Calculations on ordered GeSe₀.₅Te₀.₅ (Pmn2₁, orthorhombic) with DFT-LDA yield a conduction-band effective mass of 0.32 m0.
Calculations on cubic BaZrO₃ (uniaxially strained by -2.4% along [110]) with vdW-DF-cx yield a conduction-band effective mass of 0.47 m0.
With GGA-PBEsol, we obtain for ordered Sc₀.₅Al₀.₅N (Cm, monoclinic) ((010) plane strained biaxially by -1.5%) a conduction-band effective mass of 1.14 m0.
With r²SCAN, we obtain for LaAlTa₂O₈ (P2, monoclinic) (remark: doubtful) a conduction-band effective mass of 3.12 m0.
Calculations on Cd₄HgZnS₆ (Cm, monoclinic) (P = 2 GPa) with GGA-PBE yield a conduction-band effective mass of 0.11 m0.
Calculations on Mg₂CdZnTe₄ (R3m, rhombohedral) with DFT-LDA yield a conduction-band effective mass of 0.12 m0.
With r²SCAN, we obtain for hexagonal Ge2Sb2Te5 (P-3m1) (+2% uniaxial strain along [11-20], other dimensions held) (remark: doubtful: the gap is so narrow that the bands may be inverted) a conduction-band effective mass of 0.10 m0.
Calculations on H₂InFeO₄ (Pm, monoclinic) with GGA-PBEsol (remark: doubtful) yield a conduction-band effective mass of 4.55 m0.